Crystal  Space group  Method  Result
cubic NaCaCrH6  F-43m  r2SCAN meta-GGA  theoretical Eg (direct) 3.15 eV
tetragonal CaTiFe3P3  P4/nmm  r2SCAN+rVV10  ρ 4.95 g/cm³; decomposition energy ΔEd (compound minus competing phases) 60 meV/atom; cohesive energy Ec 4.85 eV atom⁻¹; total DOS at the Fermi energy 0.40 per eV per atom
tetragonal Ra7SrO8  P4/mmm  r2SCAN, of the electrons alone  refractive index (RI) 1.983; Δn 0.002
tetragonal Hf2Rh4GaSb  P4/mmm  a learned potential, on a structure that the potential relaxed and DFT didn't  volume of the MLFF-optimized structure without DFT optimization 15.87 A^3/atom; MLIP formation energy (MLIP-relaxed structure, no DFT relaxation) -0.886 eV atom⁻¹; machine-learned force field energy above the hull of competing phases (MLFF-optimised geometry, not optimised by DFT) 75 meV/atom
monoclinic U2TaWN6  C2/m  r2SCAN meta-GGA  cell volume per atom 11.8 A^3/atom
tetragonal SrMg2Si2  I4/mmm  r2SCAN meta-GGA  formation energy per atom -0.38 eV atom⁻¹
rhombohedral Bi2Sn3I6  R-3m  r2SCAN+rVV10  cell volume per atom 39.9 A^3/atom
rhombohedral Y2Ni11Be6  R-3m  r2SCAN meta-GGA  theoretical bandgap energy 0.00 eV